| Compound | Space group | System | Theory | Remark | Specific surface energy [J m⁻²] | measured |
|---|---|---|---|---|---|---|
| ordered In0.75Ga0.25P | Cm | (0 1 0) facet, 10.2 Å film | r²SCAN | - | 0.7 | - |
| Cd2Zn2Se3Te | Cm | (010) surface, 8.4 Å film | PET-OMAD-S (machine-learned potential) | - | 0.2 | - |
| Si2N2O | Cmc21 | (010) surface, 11.0 Å film | GGA-PBE | doubtful: it includes the strain energy of another functional's geometry | 2.0 | - |
| ordered In0.4Ga0.6As | R3m | (11-20) facet, 4.1 Å film | optB88-vdW | doubtful: it includes the strain energy of another functional's geometry | 0.5 | - |
| ruthenium | - | (10-10) facet, 11.6 Å film | r²SCAN | - | 3.2 | - |
| cubic calcium fluoride | - | (1 1 1) facet, 12.5 Å film | PET-MAD-S 1.6 (machine-learned potential) | - | 0.5 | surface energy = 0.45 J/m² (fluorite, single crystal, (111) face, cleavage) |
| nickel | - | (0 0 1) facet, 8.7 Å film | EAM (force field) | - | 1.8 | Ni (Fm-3m): mean surface energy = 2.28 J/m² (crystal-vapor) |
| CrTaO4 | I41md | (110) surface, 4.6 Å film | r²SCAN | - | 1.4 | - |
| tetrataenite (NiFe) | - | (1 1 0) facet, 3.5 Å film | PET-OMat-S (machine-learned potential) | - | 2.5 | - |
| 2H-ScCuO2 | P63/mmc | (11-20) facet, 8.0 Å film | GGA-PBE | doubtful: it includes the strain energy of another functional's geometry | 1.0 | - |
| Mg5Pb | P-62m | (10-10) facet, 14.5 Å film | LDA | doubtful: it includes the strain energy of another functional's geometry | 0.8 | - |
| AgIn | P3m1 | (11-20) facet, 7.8 Å film | rSCAN | doubtful: it includes the strain energy of another functional's geometry | 0.5 | - |